Q: What does r²SCAN give for the V_Ru–S complex in RuSi (Pm3̄m) (sulfur with 6 Si and 2 Ru in its coordination shell)?
A: The S Bader charge is -1.29 e and the V_Bader(S) is 15.5 Å³.

Q: What does HSE06 give for Si-site Y in 4H-SiC (4H polytype, charge 0, spin 1/2, on the quasi-cubic site of Si, about Cs symmetry, nucleus: Si with 4 C at 1.87 to 1.89 Å, 4.46 Å from the atom with the most spin, mean of 2 alike) (remark: rough, as it's sensitive to the k-mesh; the isotropic part lacks core polarization)?
A: The isotropic hyperfine constant a(²⁹Si) is -2.17 MHz and the axial component b of the ²⁹Si hyperfine tensor (A∥ = a + 2b) is -2.73 MHz.

Q: What does optB88-vdW//rev-vdW-DF2 give for the elementary step RhCl(CO)₂* + AlH₃* → AlH₃Cl* + Rh(CO)₂* on Al/Rh-terminated RhAl(110) (remark: the same calculation in rev-vdW-DF2 missed its lab check; further bonds break past the saddle)?
A: The transition-state energy relative to the separately adsorbed reactants is 0.60 eV.

Task: estimate the r²SCAN result for a Zn atom (bonded to 4 O; 3.50 Å from the defect) at an O vacancy holding one H (charge +1; as H on metal; the missing O was bonded to 1 In and 3 Zn; nearest metals Zn at 1.9 Å, Zn at 2.0 Å, In at 2.4 Å, Zn at 2.8 Å and Zn at 3.1 Å) in amorphous indium zinc oxide with an atomic In:Zn ratio of 1:5 (remark: such values missed their lab check; a learned potential made the glass).
Answer: electric quadrupole interaction constant C_Q(⁶⁷Zn) 13.9 MHz and η (EFG) 0.44

Task: estimate the unimolecular rate theory on ωB97M-V//PBE0-D3(BJ) result for gaseous CoI2 (10 Pa in 100 Pa of N2) (remark: this method missed its lab check on main-group rates; unsure, as CCSD(T) disagrees; spin-orbit coupling is treated only roughly).
Answer: log10 of the upper limit to the total single-step unimolecular decomposition rate in s⁻¹ at 100 °C -25.2, log10 of the upper limit to the total single-step unimolecular decomposition rate in s⁻¹ at 200 °C -17.7, log10 of the upper limit to the total single-step unimolecular decomposition rate in s⁻¹ at 300 °C -12.9 and log10 of the upper limit to the total single-step unimolecular decomposition rate in s⁻¹ at 400 °C -9.5

Q: What does HSE06 give for Sn on Zr's site in monoclinic ZrO2 (P21/c) (charge +1, spin 1/2, about C1 symmetry, nucleus: O with 1 Sn at 2.17 Å and 2 Zr at 2.22 to 2.27 Å, with the most spin)?
A: The principal component of A(¹⁷O) with the smallest absolute value is 73.0 MHz, the ¹⁷O principal hyperfine coupling constant (middle by magnitude) is 75.4 MHz, the ¹⁷O HFC principal value Aii (greatest in magnitude) is -290 MHz and the core contribution to the ¹⁷O Fermi contact term is 104 MHz.

Task: estimate the r²SCAN result for a Ga atom (bonded to 4 O at 1.86 to 1.92 Å) in amorphous oxide with a metal composition of In:Ga:Zn = 2:2:1 (sample 1, generated by quenching, no defect introduced) (remark: such values missed their lab check; a learned potential made the glass; the sign means little, as η is near 1).
Answer: ⁷¹Ga quadrupole coupling C_Q (eQV_zz/h) -14.3 MHz and η (EFG) 0.97

Task: estimate the HSE06 on r2SCAN+rVV10 geometries result for nonstoichiometric wurtzite-type ZnO in which 4.17% of the oxygen positions are left empty and uncompensated (Zn₄₈O₄₆ cell relaxed to zero stress, spatially uniform P reversal passing through the layered hexagonal configuration).
Answer: calculated band gap (at the transition state) 2.38 eV

Q: What does DD-RSH-CAM give for K on Si's site in diamond cubic Si (Fd-3m)?
A: The zero-phonon line for electron capture in charge state +1 is 0.60 eV, the structural relaxation energy after a defect of charge +1 captures an electron is 0.14 eV, the ⟨ħω⟩ (e⁻ capture, initial q = +1) is 30 meV, the classical barrier height Eb for radiationless electron capture at defect charge +1 is 0.37 eV, the Eem (radiative e⁻ capture, initial charge +1) is 0.46 eV and the photoluminescence linewidth at 300 K for recombination of a conduction-band electron with the defect in charge state +1 is 0.21 eV.

Task: estimate the RPBE//rev-vdW-DF2 result for cementite-type Pd₃P (remark: not checked against measurements; counts from a falsely ferromagnetic state of an element).
Answer: formation enthalpy (from solid Pd and black phosphorus) -0.49 eV/atom

Task: estimate the PBEsol result for calcium and molybdenum co-doped HfO₂, monoclinic P21/c polymorph, 6.25% and 6.25% of cation sites respectively (unstressed, disorder represented by a single Hf₂₈Ca₂Mo₂O₆₄ quasirandom cell).
Answer: mean static k value at fixed strain 20.3, lowest eigenvalue of the clamped static dielectric tensor 16.4, intermediate principal static dielectric constant at constant strain 21.4 and highest principal static relative permittivity at constant strain 23.0

Q: What does ωB97M-V//ωB97X-D3(BJ) give for the formation of the PtCl₂⁺/Cl⁻ ion pair in electron collisions with free PtCl₃ molecules (remark: not checked against measurements)?
A: The thermochemical onset at 0 K is 8.81 eV.

Task: estimate the HSE06 ΔSCF on r2SCAN geometries result for a Zn atom (neighbours O at 1.93, 1.93, 1.98 and 2.11 Å; nearest metal Zn at 2.81 Å) in amorphous oxide with a metal composition of In:Ga:Zn = 1:1:2 (sample 2, generated by quenching, no defect introduced) (remark: not checked against measurements; a learned potential made the glass).
Answer: Zn 2p chemical shift in binding energy, referenced to the average of all Zn sites in the defect-free film 0.08 eV

Q: What does ωB97M-V//r2SCAN+rVV10 give for the reaction [C2H3O2]* + Ta(NMe2)5 → NMe2* + [C2H3O2]Ta(NMe2)4 (Ta(NMe2)5 = pentakis(dimethylamido)tantalum) at a full inhibitor layer of acetic acid (bound by AcOH + OH* → C2H3O2* + H2O; 3.4 per nm²) on amorphous SiO₂ with 4.1 OH per 100 Å² of surface (simulation cell cross-section 1.45 nm²) (remark: not checked against measurements; from a constrained structure, not a true saddle; one patch of a glass that a learned potential made; the slab has a lower form)?
A: The transition-state energy relative to the separated reactants is 1.05 eV and the barrier height measured from the adsorbed state is 1.95 eV.

Q: What does LAK on r2SCAN geometries give for the R3m phase of InGaZnO₄ with titanium impurities occupying 6.25% of the gallium lattice sites (7.7×10²⁰ per cm³) (periodically doped crystal, Ga and Zn segregated by layer, neutral dopants, cell held at the pristine r2SCAN size and shape, no spin-orbit interaction) (remark: not checked against measurements)?
A: The Fermi energy above the conduction band edge for jellium doping of the pure host to the same electron density is 0.973 eV.

Task: estimate the r2SCAN with semicore states result for an In atom (bonded to 5 O at 2.12 to 2.28 Å) in amorphous indium zinc oxide with an atomic In:Zn ratio of 5:1 (sample 1, generated by quenching, no defect introduced) (remark: such values missed their lab check, which had only other elements; a learned potential made the glass; the sign means little, as η is near 1).
Answer: nuclear quadrupole interaction constant C_Q(¹¹⁵In) -219 MHz

Q: What does HSE06 give for a Ga vacancy near the interface of Al2O3 on GaN(0001) (depth 6.1 Å in GaN, interface 1 = Ga-polar (0001) GaN meeting Al₂O₃, 4 N nearest neighbours) (remark: one site in one model)?
A: The net magnetic moment (spin only) in charge state 0 is 3 Bohr magnetons, the d_min(N–N) across the vacancy, q = 0 is 3.37 Å and the Hirshfeld spin moment of the N atom carrying the most spin, charge state 0 is 0.63 Bohr magnetons.

Task: estimate the DLPNO-CCSD(T)/CBS//B3LYP-D4 plus ωB97M-V/SMD solvation result for the aqueous-phase scission of the Si-C linkage by F⁻ in the Si(OH)₃-CH₃ cluster representing a low-κ organosilicate dielectric (3 additional explicit water molecules, 1 M etchant, associative mechanism) (remark: this method missed its lab check).
Answer: complexation free energy at 25 °C (reactant complex minus separated reactants) 6.9 kJ mol⁻¹, G(TS1) − G(separated reactants) for Si–F formation at 25 °C 59.9 kJ mol⁻¹, free energy ΔG of the reaction intermediate referenced to infinitely separated reactants (adduct, 25 °C) 48.8 kJ mol⁻¹, Gibbs free energy of TS2 (Si–C bond cleavage with H transfer) relative to the separated reactants at 25 °C 160.3 kJ mol⁻¹ and Gibbs free energy change from the separated reactants to the product complex at 25 °C -64.4 kJ mol⁻¹

Q: What does LC-ωPBE-D3(BJ)/SMD//B3LYP-D4 with no outer waters give for the aqueous speciation reaction [Si(OH)₄] + C₆H₆O₃ = [Si(C₆H₅O₃)(OH)₃] + H₂O (ligand, in any protonation state: maltolate) (remark: not checked against measurements, and ωB97M-V/SMD's mean absolute error on binding constants is 8.1 log units)?
A: The log_10 K (25 °C) is -1.9.

Q: What does HSE06 on r2SCAN geometries give for glide on (101̄0) with slip vector 1/3[1̄21̄0] in BN (P6₃mc) (narrowly spaced planes, interplanar spacing 0.73 Å) (remark: not checked against measurements)?
A: The unstable stacking fault energy γ_usf with relaxation only normal to the slip plane is 4788 mJ/m².

Task: estimate the rev-vdW-DF2//r2SCAN+rVV10 result for the reaction Mg(C5H5)2(g) → MgC5H5* + C5H5* (dissociative adsorption; MgC5H5 goes to the N atom and C5H5 to the Al atom) at two top atoms that surface each other across a trough (bare Al and bare N) on unpassivated clean AlN(112̄0) surface (periodic surface cell, 1.07 nm²) (remark: not checked against measurements; crowded by its periodic images).
Answer: adsorption energy of the reactant before it reacts (negative values mean binding) -1.81 eV

Q: What does r2SCAN with HSE06 band edges give for an Au interstitial in C-type Y₂O₃ (under the most favourable growth conditions for the dopant, Δμ_Au = 0 eV relative to the elemental phase) (remark: a lower state may be missing; the defect may not keep this charge in a larger cell; an unsure finite-size correction; not checked against measurements)?
A: The formation energy at the VBM for charge state +5 is -0.96 eV.

Q: What does PBEsol give for Nb₅Ga₁₃ (Cmmm) (geometry optimized at the r²SCAN level, axis convention c < a < b)?
A: The average carrier speed at the Fermi level is 4.33 ×10⁵ m/s.

Q: What does optB88-vdW//rev-vdW-DF2 give for H-precovered Mo(110) (10.7 H per nm²) with adsorbed MoCl₄ (cell cross-section 1.12 nm^2) (remark: the same calculation in rev-vdW-DF2 missed its lab check on clean surfaces; it may split as it lands; an adsorbed state may be short-lived)?
A: The weakening of adsorption relative to the clean surface (positive if weaker) is 1.33 eV.

Q: What does ωB97M-V//ωB97X-D3(BJ) give for gaseous TiCpMe (name: (cyclopentadienyl)(methyl)titanium) (remark: the singlet is spin-contaminated, so the true gap is probably about twice this)?
A: The ΔE_elec(singlet − triplet) is 0.30 eV.

Task: estimate the r2SCAN-D4//ωB97X-D3(BJ) result for the gas-phase dissociative electron attachment e⁻ + NiH(dmap) → Ni(dmap)⁻ + H (dmap: 1-dimethylamino-2-propoxo) (remark: not checked against measurements; a ground state's spin is unsure).
Answer: thermochemical onset at 0 K 2.51 eV

Task: estimate the scalar-relativistic ωB97M-V result for the isolated neutral Zn–Nb diatomic system (lowest-energy state found, zero impact parameter, as a function of c.m. collision energy) (remark: not checked against measurements).
Answer: apsis of the collision at 1 eV 2.109 Å, apsis of the collision at 3 eV 1.907 Å, apsis of the collision at 10 eV 1.627 Å, apsis of the collision at 30 eV 1.348 Å, apsis of the collision at 100 eV 1.061 Å and apsis of the collision at 300 eV 0.822 Å

Q: What does LAK + Landauer transport give for the Mo-terminated A15 Mo3Al(001) / 8.2 F atoms per nm² / AlMo2-terminated A15 Mo3Al(001) junction (stacking from bottom to top, close-packed rows parallel) (remark: the same calculation in r2SCAN missed its lab check on sharp joins of pure metals; an idealized interface; a lower structure may exist)?
A: The AR is 3.16 fΩ m², the 1 − T̄ (T̄ = mean electron transmission probability) is 64.7 % and the ballistic Landauer conductance per unit area is 0.2047 ×10¹⁵ S/m².

Q: What does optB88-vdW//rev-vdW-DF2 give for the dissociation of CH₃CHCHC* into CH₃CCHC* and H* on the Si-terminated HfSi(210) surface (lattice parameters b < c < a) (remark: not checked against measurements)?
A: The ΔrE for separately adsorbed species is 0.15 eV.

Q: What does binary-encounter-Bethe (BEB) theory on Hartree-Fock orbitals with an ωB97M-V threshold give for gaseous Rh(acac)(CO) (name: (acetylacetonato)(carbonyl)rhodium) (remark: not checked against measurements; Hartree-Fock's electronic state may differ from DFT's)?
A: The total electron ionization cross section at 8 eV is 0.0612 Å², the total electron ionization cross section at 10 eV is 0.534 Å², the total electron ionization cross section at 12 eV is 1.38 Å², the total electron ionization cross section at 15 eV is 3.05 Å², the total electron ionization cross section at 20 eV is 7.04 Å² and the total electron ionization cross section at 30 eV is 13.8 Å².

Q: What does PBEsol give for FeSi-type ReSi (crystal structure from r2SCAN)?
A: The ballistic conductance per unit area across the (001) plane is 0.584 ×10¹⁵ S/m², the ballistic conductance per unit area across the (110) plane is 0.560 ×10¹⁵ S/m² and the ballistic conductance per unit area across the (111) plane is 0.575 ×10¹⁵ S/m².

Task: estimate the ωB97M-V//ωB97X-D3(BJ) result for the gas-phase dissociative electron attachment e⁻ + (SiMe2OMe)2O → CH3Si(O)(CH3)OSi(CH3)2OCH3 + CH3⁻ (parent molecule: 1,3-dimethoxytetramethyldisiloxane) (remark: not checked against measurements).
Answer: thermochemical onset at 0 K 3.92 eV